Calculated properties

HSE06 gives Nb substituting for Al ($\mathrm{Nb_{Al}}$) in sapphire (Al$_2$O$_3$) (charge 0, spin 1, about C3 symmetry, nucleus: Al with 6 O at 1.84 to 1.98 Å, 3.57 Å from the atom with the most spin, mean of 3 alike) (remark: the isotropic part lacks core polarization) an aluminum-27 A-tensor principal value closest to zero of 7.18 MHz, a ²⁷Al principal hyperfine constant A$_{ii}$ (middle in magnitude) of 7.29 MHz and an aluminum-27 A-tensor principal value with the largest magnitude of 9.31 MHz.
HSE06 predicts that Pd substituting for Al ($\mathrm{Pd_{Al}}$) in wurtzite AlN in P6$_3$mc (charge +2, spin 1/2, about Cs symmetry, nucleus: Al with 4 N at 1.86 to 1.94 Å, 3.14 Å from the atom with the most spin, mean of 4 alike) (remark: the isotropic part lacks core polarization) has an aluminum-27 A-tensor principal value closest to zero of -6.19 MHz, a ²⁷Al principal hyperfine constant A$_{ii}$ (middle in magnitude) of -6.99 MHz and an aluminum-27 A-tensor principal value with the largest magnitude of -7.28 MHz.